Computed values

Q: What does optB88-vdW//r2SCAN+rVV10 give for the reaction O-H* + Hf(NMe2)4 → O-Hf(NMe2)3* + HNMe2 (Hf(NMe2)4 = tetrakis(dimethylamido)hafnium) at a full inhibitor layer of butyl(dimethylamino)dimethylsilane (bound by SiMe2(nBu)(NMe2) + H* → SiC6H15* + C2H7N; 2.5 per nm²) on OH-terminated amorphous HfO2 (6.7 OH nm⁻²) (in-plane cell area 1.19 nm²) (remark: not checked against measurements; a surface atom is drawn up, over an unknown barrier; one patch of a glass that a learned potential made)?
A: The reaction energy before product desorption, relative to the separated reactants is 0.97 eV.

Task: estimate the transition-state theory on rev-vdW-DF2//r2SCAN+rVV10 (no better than guessing on published processes) result for the initial uptake of tricarbonyl(1,3-cyclohexadiene)ruthenium with no inhibitor on bare cubic TaN(100), distorted versus amorphous SiO2 with 4.1 OH per nm² (precursor at 10 Pa) (remark: this method missed its lab check on sticking probabilities; first steps on ideal surfaces, not a film's selectivity; one patch of a glass that a learned potential made; the limits are for a further step that takes 1 s or no time; the slab has a lower form; this approach missed its lab check on selectivity; uptake on SiO2 may be too low; uptake on TaN(100) may be too high).
Answer: lower bound on log₁₀(r_TaN(100)/r_SiO2) at 150 °C 5.1, lower bound on log₁₀(r_TaN(100)/r_SiO2) at 250 °C 5.2, lower bound on log₁₀(r_TaN(100)/r_SiO2) at 350 °C 5.3, upper end of the estimated range of log10 of the TaN(100)-to-SiO2 uptake rate ratio at 150 °C 14.5, upper end of the estimated range of log10 of the TaN(100)-to-SiO2 uptake rate ratio at 250 °C 14.6 and upper end of the estimated range of log10 of the TaN(100)-to-SiO2 uptake rate ratio at 350 °C 12.9

Q: What does transition-state theory on optB88-vdW//r2SCAN+rVV10 give for the reaction Hf(NMe2)4 → Hf(NMe2)3* + NMe2* (Hf(NMe2)4 = tetrakis(dimethylamido)hafnium) on bare Ru(10-10) (0.92 nm² cell, gas at 10 Pa) (remark: r2SCAN+rVV10 missed its lab check on sticking probabilities; crowded by its periodic images; its electronic state is in doubt; r2SCAN+rVV10's magnetism here may be an artefact; with estimated vibrations)?
A: The log10 k_fwd (k_fwd in s⁻¹, adsorbed reactant) at 250 °C is 7.2.

Q: What does transition-state theory on r2SCAN+rVV10 give for the reaction [C6H5N]H* + Al(iBu)3 → [C6H5N]Al(iBu)2* + isobutane (Al(iBu)3 = triisobutylaluminium) at a full inhibitor layer of aniline (bound by aniline → C6H6N* + ½ H2; 5.4 per nm²) on clean Cu(111) surface (cell footprint 1.48 nm², gas pressure set to 10 Pa) (remark: not checked against measurements; a lower path may exist; from a constrained structure, not a true saddle; with estimated vibrations)?
A: The lg(A/s⁻¹) for the forward reaction of the adsorbed reactant, T = 250 °C is 13.3 and the log10 k_fwd (k_fwd in s⁻¹, adsorbed reactant) at 250 °C is -43.1.